crystal, space group, case, method, remark, result
TiTa₃Co₈, "P4̄m2, #115", "Ti_{Ta}⁰ (next to 12 Co and 4 Ta), simulation box of 24 atoms", r2SCAN, -, mean radial displacement of the defect's first coordination shell (positive outward) -0.008 Å; maximum atomic displacement in the host lattice 0.017 Å
TiMo2S6, Cm, "Sb substituting for Mo (site 2 of 2), 1 in 6", r2SCAN+D3(BJ), -, substitution energy 4.08 eV
NbMoCr₃C₂, "Cm, #8", -, OFR2, -, heat of formation -0.16 eV per atom
NiAs-type SnCu, P63/mmc, -, PBEsol, -, DOS within ~0.4 eV of EF 0.324 states/eV per atom
Fe₂PtPd, "P2/m, #10", -, PBEsol, -, unit cell dimension a 5.363 Å; b 2.680 Å; lattice constant c 7.878 Å
Ca2Sc2AlZn7, Pm, far pair, r2SCAN, doubtful, defect–defect interaction energy (negative if attractive) -0.011 eV
Au4Ag4Sn, I4/mmm, -, r2SCAN+SOC, -, DOS within ~0.4 eV of EF 0.277 states/eV per atom
CaRh₂GaGe, "I4mm, #107", "(100) slab, film thickness 8.3 Å", SG4, -, calculated band gap 0.00 eV
MnCo4Pd, P2/m, "(110) surface, 6.6 Å film", r2SCAN, -, work function 4.31 eV
Ga₄N₂PAs, "Cm, #8", "Asᵢ⁰, simulation box of 32 atoms", PBEsol, doubtful: the cell isn't fully relaxed, DOS within ~0.4 eV of EF 0.167 states/eV per atom
RbLiSnCl₆, "P312, #149", -, AM05, -, atomic volume 31.3 Å3/atom
In₄As₃Sb, "I4̄2m, #121", "As_{Sb}⁰, simulation box of 32 atoms", r2SCAN, -, mean radial displacement of the defect's first coordination shell (positive outward) -0.125 Å; maximum atomic displacement in the host lattice 0.126 Å
Ag2GeSTe2, Cmc21, "(010) surface, 3.6 Å film", TM, -, ionization energy 5.24 eV
IrPdZnSn, "I4̄m2, #119", -, SOGGA11, -, DOS within ~0.4 eV of EF 0.363 states/eV per atom
ScIn₂AlN₄, "R3m, #160", -, PBEsol, -, average electron effective mass 0.38 mₑ
InGaAl₆As₆BiSb, "Cm, #8", -, OFR2, doubtful: it includes the strain energy of another functional's geometry, heat of formation -0.34 eV per atom